When a Ga atom (bonded to 4 O; 3.50 Å from the defect) at an O vacancy holding one H (charge -1; as H on metal; the missing O was bonded to 1 Ga and 2 Zn; nearest metals Zn at 1.8 Å, Zn at 2.5 Å, Ga at 2.7 Å, Zn at 3.4 Å and Ga at 3.8 Å) in low-density amorphous InGaZnO4 (5.53 g/cm³) is calculated with LAK on r²SCAN geometries (remark: such values missed their lab check; a learned potential made the glass; metals trap two of the electrons, and in HSE06 such forms are almost never as stable as charge +1), the ⁷¹Ga C_Q is -12.4 MHz.